DFT results

ordered Hg0.75Zn0.25Te (P-43m), Bi-on-Te substitution, 1 in 16 by SCAN (remark: doubtful: it includes the strain energy of another functional's geometry) => substitutional energy 1.08 eV
CsCl-type iron monoaluminide, (110) facet, 10.2 Å film by PBE+rVV10L => D(E) averaged from about 0.2 eV below to about 0.2 eV above E_F 1.018 states/eV per atom, degree of spin polarisation around E_F -55.86 %, maximum site-projected spin moment 1.988 μ_B